crystal	space group	method	remark	highest optical phonon frequency at Γ [1/cm]
In2GeSTe2	#156	PET-OMAD-S (machine-learned potential)	without LO-TO splitting	175
Pb5CdS6	#12	MACE-MPA-0 (machine-learned potential)	without LO-TO splitting	233